First-principles data

DFT-PBEsol gives Al2SSe2 in Cc a compression modulus of 31 GPa. DFT (LDA) predicts that Li4HF3 in Pm-3m has a compression modulus of 77 GPa. PET-OMat-S (machine-learned potential) predicts that In2Ga2AlSb5 in I-4m2 has a compression modulus of 41 GPa. HSE06+D3(BJ) gives MgSb2F12 in P-1 a compression modulus of 19 GPa. In experiments on BaO (Fm-3m), the bulk modulus is 66.2 GPa (6-coordinated). DFT-PBEsol gives rock-salt BaO in Fm-3m a compression modulus of 78 GPa. DFT-PBEsol gives ordered Mg0.5Cd0.5Pt in I4/mmm a compression modulus of 155 GPa. MACE-MPA-0 (machine-learned potential) predicts that Al2CO in P-4m2 has a compression modulus of 174 GPa. PET-MAD-S 1.6 (machine-learned potential) predicts that ZnAlSiN3 in P2_1 has a compression modulus of 196 GPa.